Simulation summary

gaseous IrBr(CO) (name: bromo(carbonyl)iridium) was studied in ωB97M-V without VV10//ωB97X-D3(BJ) (remark: not checked against measurements), where its mean static electronic polarizability equals 11.6 Å³.

Within r2SCAN-D4/SMD//B3LYP-D4, the aqueous cleavage of the Si-Si bond of SiH-Si at a corner of a ten-atom cage cut from silicon and capped with H, as on a (111) face (a cluster model of silicon) by OH⁻ (3 further explicit waters, etchant at 1 mol/L, direct path with no adduct) (remark: this method missed its lab check) is found to have a Gibbs energy barrier at 25 °C (largest rise from the reactants or any minimum reached first) of 63.3 kJ/mol and a log10 of the Eyring rate per bond in s⁻¹ (25 °C, 1 mol/L of etchant) of 1.7.

Within TASK on r2SCAN+rVV10 geometries, a shorted capacitor of wurtzite Al0.67Sc0.33N (0001) between N-ended ZrN(111) electrodes (8 cation planes thick, ordered alloy with zigzag chains of the rarer cation, rock-salt ZrN strained to fit the film, abrupt single-domain model) (remark: not checked against measurements; an electrode reconstructed) is found to have an out-of-plane electric field in the film (negative if it opposes the polarization) of -5.0 MV/cm.

The reaction O-H* + IMe → O* and (IMe·H)* (IMe = 1,3-dimethylimidazol-2-ylidene) on methylated a-SiO$_2$ (SiOCH model) with 2.8 Si-CH$_3$ and 1.4 OH per nm² (1.45 nm² periodic slab, gas held at 10 Pa) was studied in transition-state theory on r2SCAN+rVV10 (remark: this method missed its lab check on sticking probabilities; one patch of a glass that a learned potential made; the product can fall back, so it assumes a further step that takes 1 s; the slab may have a lower form), where its log10 of the net rate per site in s⁻¹, ignoring competing reactions (150 °C) equals 0.7, its log10 of the net rate per site in s⁻¹, ignoring competing reactions (250 °C) equals -1.5, its log10 of the net rate per site in s⁻¹, ignoring competing reactions (350 °C) equals -3.5 and its log10 of the net rate per site in s⁻¹, ignoring competing reactions (450 °C) equals -4.9.

Within r2SCAN+rVV10//rev-vdW-DF2, HfH adsorbed on Hf/N-terminated HfN(100) (remark: the same calculation in rev-vdW-DF2 missed its lab check) is found to have a formation energy (against Hf(s) and H2(g)) of 1.11 eV.

Within ωB97M-V//ωB97X-D3(BJ), the gas-phase dissociation InMe3(NMe3) → InMe2(NMe3) + CH3 (remark: not checked against measurements) is found to have a bond dissociation energy at 0 K of 2.90 eV.

The 18 Zn atoms in amorphous In-Ga-Zn-O (In:Ga:Zn = 2:1:1) (quenched, defect-free, sample ID 4) was studied in r2SCAN (remark: not checked against measurements; a learned potential made the glass), where its mean initial-state Zn 1s binding-energy shift (of the 12 bonded to 4 O, relative to the mean of all) equals 0.00 eV and its mean initial-state Zn 1s binding-energy shift (of the 6 bonded to 5 O, relative to the mean of all) equals 0.00 eV.

anatase TiO2 with 1 Ga for Ti and 1 P for Ti in 16 formula units (lowest arrangement found, stress-free, space group P1) was studied in PBEsol (remark: not checked against measurements), where its lowest zone-center optical phonon (48-atom cell, no LO-TO splitting) equals 56 cm-1 and its highest zone-center optical phonon (48-atom cell, no LO-TO splitting) equals 1037 cm-1.

Within r2SCAN, the coincidence interface of tetragonal WSi2(110) with Si-terminated 3C-SiC(111) (matched at 4:9 surface cells, rotated by 0.2°, SiC strained by -1.7% and -2.5%) (remark: not checked against measurements; an idealized interface) is found to have a work of cleaving inside the WSi2, leaving its interfacial layer attached of 3.96 J/m².

Within r2SCAN+rVV10//rev-vdW-DF2, the reaction Rh(C2H4)2(Cp)* → Rh(cyclo[CCHCHCHCH])(C2H4)2* + H* on Rh(111) precovered with 1.3 (Cp) per nm² (1.57 nm² cell) (remark: the same calculation in rev-vdW-DF2 missed its lab check on clean surfaces' barriers; any barrier to entering the layer is left out; the slab's lower magnetic state isn't used) is found to have an energy of the transition state relative to the gas-phase reactant of -0.93 eV.

A Si atom occupying an O lattice site (Si$_\text{O}$) in B-tantalum pentoxide [C2/c] (4e Wyckoff site, 2 Ta neighbours, mean distance 1.91 Å) was studied in DD-RSH-CAM (remark: a lower state may be missing), where its highest stable charge equals 6 e.

Within HSE06-D3(BJ)//r2SCAN+rVV10, the reaction aniline → NHPh* + H* (by N-H scission) on w-CoO(0001) with a bridging OH density of 5.7 × 10¹⁴ cm⁻² (Co native oxide model) (cell footprint 1.40 nm²) (remark: r2SCAN+rVV10 missed its lab check on barriers; a lower path may exist) is found to have a transition-state energy (relative to the separated reactants) of -0.44 eV.

A free-standing [110] nanowire (d = 0.98 nm) of rhodium aluminide (RhAl) [Pm$\bar{3}$m] (24 atoms/cell, cell formula Al$_{12}$Rh$_{12}$, 300 K, I ∥ wire axis) was studied in PBEsol on rescaled r2SCAN geometries (remark: not checked against measurements), where its ballistic conductance equals 5.84 G₀, its ballistic conductance per cross-sectional area equals 0.604 ×10¹⁵ S/m², its ratio to the bulk's ballistic conductance per area equals 1.43 and its ratio to the bulk's conductivity (at the same constant relaxation time) equals 1.11.

Within transition-state theory on r2SCAN+rVV10 (no better than guessing on published processes), the initial uptake of tricarbonyl(cycloheptatriene)molybdenum after the inhibitor butanal (100 Pa; a full layer wherever it stays) on pair of bare Mo(110) and, as its reference, amorphous SiO$_2$ with 4.1 OH/nm² (gas-phase precursor at a pressure of 10 Pa) (remark: this method missed its lab check on sticking probabilities; first steps on ideal surfaces, not a film's selectivity; one patch of a glass that a learned potential made; the limits are for a further step that takes 1 s or no time; the slab has a lower form; this approach missed its lab check on selectivity; uptake on Mo(110) may be too low; uptake on SiO2 may be too low) is found to have a lower limit of log10 of the uptake rate on Mo(110) over that on SiO2 (250 °C) of -35.6, a lower limit of log10 of the uptake rate on Mo(110) over that on SiO2 (350 °C) of -30.3, a upper limit of log10 of the uptake rate on Mo(110) over that on SiO2 (250 °C) of -32.9 and a upper limit of log10 of the uptake rate on Mo(110) over that on SiO2 (350 °C) of -26.0.

Ru(Me-amd)2(CO)2 adsorbed on Ru(0001) precovered with 5.0 O per nm² (1.59 nm² cell, Me-amd: N,N'-dimethylacetamidinate) was studied in rev-vdW-DF2, where its net Bader charge on the adsorbate equals -0.64 e, its work function change on adsorption equals -1.62 eV and its highest harmonic wavenumber of the adsorbate equals 3054 cm-1.

Within rev-vdW-DF2, CHCHC(O)CHCHC adsorbed on the Mo (110) facet is found to have a net Bader charge on the adsorbate of -2.54 e, a work function change on adsorption (one adsorbate per 1.12 nm²) of -0.42 eV and a highest harmonic wavenumber of the adsorbate of 3061 cm-1.

Within CCSD(T)//PBE0-D3(BJ), the gas-phase reaction CoBr2 + H2 → CoHBr + HBr (remark: not checked against measurements; the saddle lies below the separated products; the program warned about an electronic state; oxidative addition wasn't searched) is found to have an activation enthalpy at 298 K (one step, from separated reactants) of 140.1 kJ/mol.

Within r2SCAN, an O atom (bonded to 2 Ga and 1 Zn; 3.07 Å from the defect) at an O vacancy (charge 0; the missing O was bonded to 2 Ga and 1 Zn; nearest metals Ga at 1.5 Å, Ga at 1.8 Å, Zn at 2.7 Å, Ga at 3.4 Å and Zn at 3.5 Å) in amorphous In-Ga-Zn-O (In:Ga:Zn = 1:3:2) (remark: such values missed their lab check; a learned potential made the glass) is found to have a quadrupole coupling C_Q of ¹⁷O of -2.81 MHz and a field-gradient asymmetry η of 0.79.

The reaction H2(g) + Cl* → H* + HCl(g) (exchange with a surface group; the two bonds swap partners) at a surface Si atom on Cl-covered Si0.75Ge0.25(001)-2×1, strained to the lattice of Si (−1.0%) (2.36 nm² cell) was studied in r2SCAN+rVV10 (remark: one random arrangement of the alloy), where its length of the new H-Si bond in the product equals 1.49 Å.

the gas-phase dissociative electron attachment e⁻ + IrCp(CO)(PH3) → IrCp(PH3)⁻ + CO was studied in B2GP-PLYP-D3(BJ)//ωB97X-D3(BJ) (remark: not checked against measurements), where its thermochemical threshold energy at 0 K equals 2.29 eV.

Within HSE06, tetragonal (P42/nmc) HfO2 with uncompensated vacancies on 3.12% of the O sites (stress-free, Hf32O62 cell) (remark: not checked against measurements) is found to have a shortest edge of the pseudocubic cell of 5.051 Å, a middle edge of the pseudocubic cell of 5.051 Å and a longest edge of the pseudocubic cell of 5.181 Å.

Sn(OMe)4 adsorbed on hydroxylated α-Al2O3(0001), with 15.3 bridging OH per nm² (coverage 0.73 per nm², intact) was studied in HSE06-D3//r2SCAN+rVV10 (remark: not checked against measurements), where its adsorption energy (negative if bound) equals -2.08 eV.

one H2O molecule on free-standing monolayer 1H-MoS2 with two S vacancies, one in each face and as close as they can be (dissociated and chemisorbed) was studied in RPBE-D3(0) on r2SCAN+rVV10 geometries (remark: one such state, which may not be the lowest), where its net spin moment equals 2 μB.

F_O in amorphous In-Zn oxide (In:Zn = 1:3) (site mean) was studied in HSE06 (relaxed in HSE06) (remark: a learned potential made the glass; not checked against measurements; the sites that gave a value needn't be typical), where its reaction energy of filling the O vacancy (negative if favourable) (from ½F2, charge 0 when empty and +1 when filled, Fermi level at the conduction band minimum) equals -4.54 eV and its reaction energy of filling the O vacancy (negative if favourable) (from ½F2, charge +2 when empty and +1 when filled, Fermi level at the conduction band minimum) equals -4.13 eV.

Within PBEsol, the Sr$_5$Ti$_4$O$_{13}$ member of the Ruddlesden-Popper homologous series (stress-free, space group Ccc2, the ideal Ruddlesden-Popper cell's axes a ≤ b, single domain at 0 K and fixed strain) (remark: the same calculation in r2SCAN+rVV10 missed its lab check; a very soft mode makes the permittivity uncertain along one axis; functionals disagree over twofold along one direction; functionals disagree on whether it's polar; the soft mode is very sensitive to the pseudopotentials; the cell is polar, so this may be a frozen ferroelectric's response) is found to have a lowest principal static permittivity of 51.2, a middle principal static permittivity of 780 and a highest principal static permittivity of 1990.

A C atom (bonded to 2 H and 2 C; C-C 1.52 to 1.53 Å) of intact adsorbed BuPO3H2 on OH-terminated m-HfO$_2$($\bar{1}$11) (terminal OH: 2.3 nm⁻², bridging OH: 2.3 nm⁻²) (coverage 0.76 × 10¹⁴ cm⁻²) was studied in r2SCAN on r2SCAN+rVV10 geometries (remark: at best metastable, as a reacted form is lower), where its Bader charge of C (ground state) equals 0.01 e, its Bader charge of C (with the core hole, counting its charge) equals -1.06 e and its adsorbate's gain of Bader electrons with the core hole (which overstates the charge transfer) equals 0.08.

atomic H adsorbed on bare rutile TiO2(110) (coverage 0.87 per nm²) was studied in rev-vdW-DF2//r2SCAN+rVV10 (remark: not checked against measurements; a self-trapped state could be lower; the gap nearly closes, so it's sensitive to the cell and method; depends on the slab's thickness), where its adsorption energy (negative if bound) equals -2.71 eV and its adsorption energy (against half a free H2 molecule) equals -0.28 eV.

A C atom (bonded to O and Mo, and to Ni and Al of the surface; one of 2 alike) of intact adsorbed Mo(CO)6 on clean NiAl(110) (coverage 1.08 × 10¹⁴ cm⁻²) was studied in PBEsol ΔSCF on r2SCAN+rVV10 geometries (remark: its lab check passed, but had no case like this; at best metastable, as a reacted form is lower), where its core-level C 1s binding energy (from the Fermi level, calibrated to one measured line) equals 285.59 eV.

Within scalar-relativistic r2SCAN, an isolated pair of neutral C and Pb atoms (lowest electronic state found, spin-unrestricted) is found to have a net number of unpaired spins (1.8 Å apart) of 2 and a net number of unpaired spins (2 Å apart) of 2.

the gas-phase dissociation Bi(vinyl)3 → Bi(vinyl)2 + C2H3 was studied in PBE0-D3(BJ)//ωB97X-D3(BJ) (remark: not checked against measurements), where its bond dissociation energy at 0 K equals 2.32 eV.

An In atom (neighbours O at 2.03, 2.12, 2.14, 2.21 and 2.24 Å; nearest metal Zn at 3.04 Å; 4.92 Å from the defect) at an O vacancy holding one H (charge 0; as H on metal; the missing O was bonded to 2 In and 2 Zn; nearest metals In at 2.0 Å, Zn at 2.1 Å, In at 2.2 Å, Zn at 2.3 Å and Zn at 3.0 Å) in amorphous In-Zn oxide (In:Zn = 1:1) was studied in HSE06 on r2SCAN geometries (remark: not checked against measurements; a learned potential made the glass; it may ionize in a larger cell; this method's Ga and In couplings were 30 to 70% too small in two measured radicals; the isotropic part lacks core polarization; this form is never the stable one in HSE06), where its isotropic ¹¹⁵In hyperfine coupling equals 91.0 MHz, its principal ¹¹⁵In hyperfine value (smallest in size) equals 79.0 MHz, its principal ¹¹⁵In hyperfine value (middle in size) equals 81.0 MHz and its principal ¹¹⁵In hyperfine value (largest in size) equals 111 MHz.

An O atom (bonded to 3 In; 3.11 Å from the defect) at an O vacancy holding one H (charge +1; as H on metal; the missing O was bonded to 3 In; nearest metals In at 2.1 Å, In at 2.3 Å, In at 2.5 Å, In at 3.1 Å and In at 3.2 Å) in amorphous In-Zn oxide (In:Zn = 5:1) was studied in LAK on r2SCAN geometries (remark: such values missed their lab check; a learned potential made the glass), where its quadrupole coupling C_Q of ¹⁷O equals 7.70 MHz.